Calculated properties

r²SCAN+rVV10 gives a Ga atom (bonded to 3 C, and to 3 Mo of the surface) of intact adsorbed GaMe3 on clean Mo(110) (surface coverage 0.89 nm⁻²) (remark: at best metastable, as a reacted form is lower) a shortest Ga–C bond length of 2.01 Å, a maximum Ga–C bond length of 2.03 Å, a shortest Ga(adsorbate)–Mo(surface) bond length of 2.70 Å, a maximum bond length r_max(Ga–Mo_surf) of 2.72 Å and a height z (z = 0 at the top heavy atom of the adsorbate-free surface) of 2.2 Å.